Computed values

Crystal	Symmetry	System	Method	Remark	Result
trigonal S2Se2SnV	P-3m1, trigonal	-	DFT-r2SCAN	-	density of states N(E) averaged over approximately EF ± 0.2 eV 0.287 states/eV per atom; spin polarization around the Fermi energy 84.59 %; maximum site-projected spin moment 1.389 μB
trigonal BaSn2Te3	P-3m1, trigonal	under uniaxial strain of +1.2% in the [0001] direction	DFT-PBEsol	-	strain-induced change in total energy 0.573 meV per atom; uniaxial stress σ (positive in tension) 0.472 GPa
tetragonal Ga4SbSe3	I4/mmm, tetragonal	-	DFT-PBEsol	-	bulk modulus B 69 GPa
trigonal Eu2O2Te	P-3m1, trigonal	-	DFT-PBEsol	-	volumetric mass density 7.651 g/cm3; nearest-neighbor distance averaged over all atoms 2.497 angstrom; a 3.870 angstrom; length of lattice vector c 7.757 angstrom; mean distance d_avg of the 6 nearest atoms from the Te site 3.322 angstrom
AuNi2IO6	R3	-	PET-OMat-S (machine-learned potential)	-	C44 17.96 GPa; Poisson's ratio (Voigt–Reuss–Hill average) 0.374; longitudinal acoustic velocity (polycrystalline average) 4.597 km s⁻¹; transverse elastic wave velocity in the polycrystal 2.063 km s⁻¹; Debye temperature derived from elastic moduli 301.9 K
triclinic Ag3AuO6	P1, triclinic	-	MACE-MPA-0 (machine-learned potential)	-	bulk modulus B 59 GPa
tetragonal AlInPt	P4/nmm, tetragonal	under uniaxial strain of +2.25% in the [100] direction	DFT-HSE06	-	calculated bandgap 0.00 eV
NaInAsH	P63mc	-	DFT-PBEsol	-	conduction-band effective mass 0.08 m₀
PbZrP2O8	C2/m	-	DFT-PBEsol	-	average volume per atom 14.2 A^3/atom
trigonal Co7Ir2Ru3	P3m1, trigonal	-	DFT-r2SCAN	-	formation enthalpy 0.10 eV/atom
orthorhombic SSeTi	I212121, orthorhombic	-	DFT (LDA)	-	average volume per atom 23.8 A^3/atom
monoclinic GeSi13	Cm, monoclinic	-	DFT-r2SCAN	-	direction-averaged hole mass mh (harmonic mean) 0.213 m₀
cubic BiOSc3	Pm-3m, cubic	-	vdW-DF2	-	average volume per atom 19.6 A^3/atom
trigonal Hg2Pb3S8Zn3	P3m1, trigonal	-	DFT-HSE06	-	average volume per atom 26.5 A^3/atom
orthorhombic AlNaSe4Zn2	Fmm2, orthorhombic	-	N12	-	calculated bandgap 1.69 eV
monoclinic AgAuK2O2	C2/m, monoclinic	-	EV93	doubtful	direction-averaged hole mass mh (harmonic mean) 0.804 m₀
Ir2CoZn	C2/m	spins parallel	DFT-r2SCAN	doubtful	average volume per atom 13.4 A^3/atom
cubic IrSi2	Fm-3m, cubic	-	DFT-r2SCAN	-	average volume per atom 15.3 A^3/atom
tetragonal CrHfIr6	P4/mmm, tetragonal	-	MACE-MPA-0 (machine-learned potential)	-	bulk modulus B 306 GPa
monoclinic C7H5BrTe2	P21, monoclinic	-	v2-sregTM	-	calculated smallest valence-to-conduction band gap at the same k-point 0.558 eV
Ba2LuBiO6	Fm-3m	-	PBEsol+D3(BJ)	-	formation enthalpy -2.66 eV/atom
trigonal Cs2La2OSe3	P3m1, trigonal	-	B3LYP	-	calculated smallest valence-to-conduction band gap at the same k-point 3.337 eV
hexagonal As4N3O6Rb	P6/mmm, hexagonal	using the KAs4N3O6 cell parameters	SOGGA	-	median energy of optical transitions 7.066 eV
monoclinic Al4As6BIn	Cm, monoclinic	-	DFT (LDA)	doubtful: the gap is so narrow that the bands may be inverted	direction-averaged hole mass mh (harmonic mean) 0.158 m₀